Computed values

We ran DFT (r2SCAN) on nickel hopping between interstitial positions in theta-alumina (path: the lowest for long-range travel along one line, charge +2) (remark: a rival form or path lies close; the supercell may bias an open shell's anisotropy; not checked against measurements) and found that its migration barrier at a hydrostatic volume change of -1.5% is 0.616 eV, its migration barrier at a hydrostatic volume change of +1.5% is 0.575 eV, its migration barrier at +2% biaxial strain in the (001) plane is 0.390 eV, its migration barrier at -1% strain under uniaxial stress along [100] is 0.632 eV and its migration barrier at +1% strain under uniaxial stress along [100] is 0.569 eV.